At the RPBE on rescaled r²SCAN geometries level, a free-standing (010) slab, 0.46 nm thick, of rhodium monosilicide (Pnma, orthorhombic) (3 atomic layers, 300 K, current along [001]) (remark: not checked against measurements; functionals differ widely on its moments) shows a Sharvin conductance per unit width with EF shifted by -0.2 eV of 3.51 G₀/nm, a Sharvin conductance per unit width with EF shifted by -0.1 eV of 3.63 G₀/nm, a Sharvin conductance per unit width with EF shifted by +0.1 eV of 3.51 G₀/nm and a Sharvin conductance per unit width with EF shifted by +0.2 eV of 3.35 G₀/nm.
At the DFT (r2SCAN) level, a free-standing (111) slab, 0.76 nm thick, of cobalt monosilicide (P2_13, cubic) (12 atomic layers, unlike faces with the top one Co-terminated and cut 0.71 Å above the next Si layer, with 3 F atoms/nm² adsorbed in an ordered layer on the top face, 300 K, current along [10-1]) (remark: not checked against measurements; magnetic here, unlike the bulk, perhaps spuriously; functionals differ widely on its moments) shows a ballistic-limit G/W of 1.72 G₀/nm, a ballistic conductance per unit cross-sectional area of 0.175 ×10¹⁵ S/m², a conductance per unit cross section relative to bulk in the ballistic limit of 2.66, an electrical conductivity normalized to the bulk value for the same constant relaxation time of 3.47, a majority-spin fraction of the ballistic conductance of 90 % and a ballistic conductance normalised by that of the bare film for the same transport direction of 0.956.